Simulation summary

compound  space group  theory  density [g/cc]  energy relative to competing phases [meV/atom]  E_coh per atom [eV per atom]  D(EF) [per eV per atom]
Sc4Ag2ZnSn2  P-3m1  r²SCAN  6.12  167  3.69  0.54